Computed values

- amorphous indium zinc oxide with an atomic In:Zn ratio of 1:1, In atom (bonded to 5 O; to 6 O without the defect; 3.52 Å from the defect) at interstitial H (charge -1; as a hydroxyl; nearest metals Zn at 2.5 Å, In at 2.6 Å, In at 2.8 Å, Zn at 2.8 Å and In at 3.5 Å): DFT (r2SCAN) (remark: not checked against measurements; a learned potential made the glass; it may ionize in a larger cell; metals trap two of the electrons, and in HSE06 such forms are almost never as stable as charge +1; includes a lasting rearrangement of the glass; without the cell's charged background, about 0.2 eV higher per unit of positive charge; with the core hole its sign may differ) initial-state contribution to the In 1s binding energy shift from the average over In atoms in the defect-free film 0.20 eV, In 1s binding energy shift without final-state effects, relative to the same atom in the absence of the defect 0.07 eV
- amorphous indium zinc oxide with an atomic In:Zn ratio of 2:1, In atom (with a share of the trapped electrons; neighbours O at 2.11, 2.22, 2.35 and 2.47 Å; nearest metal In at 2.85 Å; 1.99 Å from the defect) at an O vacancy holding one H (charge -1; as H on metal; the missing O was bonded to 3 In; nearest metals In at 1.9 Å, In at 2.0 Å, In at 2.7 Å, Zn at 3.0 Å and Zn at 3.1 Å): DFT (r2SCAN) (remark: not checked against measurements; a learned potential made the glass; it may ionize in a larger cell; metals trap two of the electrons, and in HSE06 such forms are almost never as stable as charge +1; without the cell's charged background, about 0.2 eV higher per unit of positive charge; with the core hole its sign may differ) initial-state contribution to the In 1s binding energy shift from the average over In atoms in the defect-free film 0.54 eV, In 1s binding energy shift without final-state effects, relative to the same atom in the absence of the defect 0.23 eV
- a-In–Ga–Zn–O with cation ratio In:Ga:Zn = 2:1:3, In atom (bonded to 5 O and 1 H; to 6 O without the defect; 1.82 Å from the defect) at interstitial H (charge -1; as H on metal; nearest metals Zn at 1.7 Å, In at 1.8 Å, Zn at 2.7 Å, Zn at 2.8 Å and Zn at 3.0 Å): DFT (r2SCAN) (remark: not checked against measurements; a learned potential made the glass; usually not the lowest form at this charge; includes a lasting rearrangement of the glass; without the cell's charged background, about 0.2 eV higher per unit of positive charge; with the core hole its sign may differ) initial-state contribution to the In 1s binding energy shift from the average over In atoms in the defect-free film -0.52 eV, In 1s binding energy shift without final-state effects, relative to the same atom in the absence of the defect -0.23 eV
- amorphous In-Ga oxide (In:Ga = 1:2), In atom (bonded to 5 O and 1 H; to 6 O without the defect; 2.01 Å from the defect) at an O vacancy holding one H (charge +1; as H on metal; the missing O was bonded to 1 In and 2 Ga; nearest metals Ga at 1.9 Å, In at 2.3 Å, Ga at 2.5 Å, Ga at 2.8 Å and Ga at 3.5 Å): DFT (r2SCAN) (remark: not checked against measurements; a learned potential made the glass; without the cell's charged background, about 0.2 eV higher per unit of positive charge; with the core hole its sign may differ) initial-state contribution to the In 1s binding energy shift from the average over In atoms in the defect-free film -0.34 eV, In 1s binding energy shift without final-state effects, relative to the same atom in the absence of the defect 0.31 eV
- a-In–Ga–Zn–O with cation ratio In:Ga:Zn = 2:1:2, In atom (bonded to 4 O; 3.79 Å from the defect) at interstitial H (charge -1; as H on metal; nearest metals Zn at 1.6 Å, In at 2.1 Å, In at 2.6 Å, In at 3.0 Å and In at 3.4 Å): DFT (r2SCAN) (remark: not checked against measurements; a learned potential made the glass; usually not the lowest form at this charge; without the cell's charged background, about 0.2 eV higher per unit of positive charge; with the core hole its sign may differ) initial-state contribution to the In 1s binding energy shift from the average over In atoms in the defect-free film -0.03 eV, In 1s binding energy shift without final-state effects, relative to the same atom in the absence of the defect -0.04 eV
- a-In–Ga–Zn–O with cation ratio In:Ga:Zn = 2:3:1, In atom (bonded to 6 O; 2.61 Å from the defect) at interstitial H (charge -1; as a hydroxyl; nearest metals Ga at 2.5 Å, In at 2.6 Å, In at 2.7 Å, In at 3.0 Å and In at 3.2 Å): DFT (r2SCAN) (remark: not checked against measurements; a learned potential made the glass; it may ionize in a larger cell; metals trap two of the electrons, and in HSE06 such forms are almost never as stable as charge +1; without the cell's charged background, about 0.2 eV higher per unit of positive charge; with the core hole its sign may differ) initial-state contribution to the In 1s binding energy shift from the average over In atoms in the defect-free film 0.29 eV, In 1s binding energy shift without final-state effects, relative to the same atom in the absence of the defect 0.59 eV